With r2SCAN ΔSCF on r2SCAN+rVV10 geometries, we obtain for a C atom (in C4H10AlO; bonded to H, O and 2 C) of the adsorbed product of the step N-H* + AlMe2(OiPr) → N-AlMe(OiPr)* + CH4 on α-cristobalite SiO2(101) with 4.9 NH2 per nm² (coverage 0.61 per nm²) (remark: not checked against measurements; one of several forms of this termination; the surface is metastable, as it has a lower form; the product may have lower forms) a core-level C 1s binding-energy shift (relative to C bonded to H, O and 2 C in gaseous AlMe2(OiPr)) of -1.49 eV, an initial-state part of the C 1s shift (relative to C bonded to H, O and 2 C in gaseous AlMe2(OiPr)) of -0.84 eV and a final-state (screening) part of the C 1s shift (relative to C bonded to H, O and 2 C in gaseous AlMe2(OiPr)) of -0.65 eV.
Calculations on a C atom (bonded to H and 2 C; one of 3 alike) of intact adsorbed pyridine on a-HfO$_{2}$ (6.7 F/nm²) (at a coverage of 0.84/nm²) with r2SCAN ΔSCF on r2SCAN+rVV10 geometries (remark: not checked against measurements; one small patch, and a learned potential made the glass; the surface is metastable, as it has a lower form) yield a core-level C 1s binding-energy shift (relative to C bonded to H and 2 C in gaseous pyridine, a mean over 3 such atoms) of 0.09 eV, an initial-state part of the C 1s shift (relative to C bonded to H and 2 C in gaseous pyridine, a mean over 3 such atoms) of 1.26 eV and a final-state (screening) part of the C 1s shift (relative to C bonded to H and 2 C in gaseous pyridine, a mean over 3 such atoms) of -1.17 eV.